DFT results

crystal & space group & system & functional & remark & result \\
\hline
monoclinic FeGe$_4$S$_2$Te$_3$ & No. 8 & - & r2SCAN meta-GGA & - & D(E) averaged from about 0.2 eV below to about 0.2 eV above E$_F$ 0.300 states/eV per atom; spin polarization near the Fermi level -32.02 %; largest on-site spin moment 3.123 μ_B \\
monoclinic BaSrCu$_3$O$_5$ & No. 12 & C2/m order with 80% unlike pairs & DFT-LDA & - & D(E) averaged from about 0.4 eV below to about 0.4 eV above E$_F$ 0.316 states/eV per atom \\
CrHgO2 & R-3m & on the lattice of CrZnO2 & GGA-PBEsol & - & D(E) averaged from about 0.2 eV below to about 0.2 eV above E$_F$ 0.292 states/eV per atom; mean carrier speed at the Fermi energy 4.132 10⁵ m/s; spin polarization near the Fermi level 66.68 %; largest on-site spin moment 2.463 μ_B \\
cubic TiBiO$_3$ & No. 221 & - & PET-OMat-S (machine-learned potential) & - & longitudinal sound velocity v$_l$ (polycrystalline) 5.618 km/s; aggregate shear-wave velocity V$_S$ 2.667 km/s; θ$_D$ from elastic constants 385.2 K \\
GaAl2Bi3 & P3m1 & - & WC & - & E$_f$ 0.09 eV per atom \\
cubic YV$_4$Cu$_3$O$_{12}$ & No. 204 & - & PET-OMat-S (machine-learned potential) & - & atomic volume 10.2 Å3/atom \\
trigonal Zr$_3$NbAl$_2$C$_2$ & No. 156 & +2% biaxial strain in the (0001) plane & MN12-SX & - & D(E) averaged from about 0.2 eV below to about 0.2 eV above E$_F$ 0.251 states/eV per atom \\
rhombohedral As$_2$S$_2$Se & No. 160 & -1% biaxial strain in the (0001) plane & HSE06+D3 & - & strain perpendicular to the (0001) plane 0.801 % \\
TlFe$_{7}$N$_{2}$ & P4/mmm, tetragonal & - & SOGGA & - & net magnetic moment μ 1.24 μB per atom \\
Nb4W2Si3Ge & Cm & - & HSE06 hybrid DFT & - & D(E) averaged from about 0.4 eV below to about 0.4 eV above E$_F$ 0.456 states/eV per atom \\
rhombohedral carbonyl sulfide & No. 160 & +1% biaxial strain in the (10-10) plane & r2SCAN+D3(BJ) & - & average electron effective mass 1.69 mₑ \\
tetragonal Ni$_6$AgAuZn$_4$ & No. 139 & - & GGA-PBEsol & - & bulk elastic modulus 176 GPa \\
Ni6PdCo & P4/mmm & - & r2SCAN meta-GGA & doubtful: it includes the strain energy of another functional's geometry & E$_f$ 0.02 eV per atom \\
tetragonal Ti$_3$Au$_2$In & No. 123 & - & HSE06 hybrid DFT & - & D(E) averaged from about 0.2 eV below to about 0.2 eV above E$_F$ 0.510 states/eV per atom; spin polarization near the Fermi level 6.78 % \\
TiPt9Cu2 & P4/mmm & - & r2SCAN meta-GGA & - & D(E) averaged from about 0.4 eV below to about 0.4 eV above E$_F$ 0.846 states/eV per atom \\
orthorhombic carbon diselenide & No. 64 & at 3 GPa & rVV10 & - & calculated E$_{gap}$ 1.02 eV \\
SrP2 & P21/m & - & GGA-PBEsol & - & crystallographic density D$_x$ 3.752 g/cm^3; nearest-neighbor distance averaged over all atoms 2.533 Å; a-axis length 4.357 Å; b-axis length 3.636 Å; c-axis lattice parameter 8.468 Å; β (conventional cell) 99.40 deg \\
ZrTi2Pt & Ama2 & - & MACE-MPA-0 (machine-learned potential) & - & E$_f$ -0.55 eV per atom \\
trigonal NbWCN & No. 156 & at 6 GPa & r2SCAN meta-GGA & - & D(E) averaged from about 0.2 eV below to about 0.2 eV above E$_F$ 0.429 states/eV per atom \\
BaPtSn & P213 & - & GGA-PBEsol & - & atomic volume 29.6 Å3/atom \\
orthorhombic MoReS$_2$Te$_2$ & No. 44 & -0.8% biaxial strain in the (001) plane & GGA-PBEsol & - & D(E) averaged from about 0.4 eV below to about 0.4 eV above E$_F$ 0.405 states/eV per atom; strain energy 0.963 meV/atom; avg. in-plane stress (+ = tension) -0.828 GPa \\
Ta2Co3NiSi6 & R3m & at 12 GPa & r2SCAN meta-GGA & - & D(E) averaged from about 0.4 eV below to about 0.4 eV above E$_F$ 0.320 states/eV per atom \\
orthorhombic RbGaTe$_2$ & No. 40 & - & r2SCAN meta-GGA & - & atomic volume 43.0 Å3/atom \\
IrMn3Ag2 & Pm & -1% biaxial strain in the (001) plane & CHGNet 0.3.0 (machine-learned potential) & doubtful & strain energy 1.169 meV/atom; avg. in-plane stress (+ = tension) -1.225 GPa \\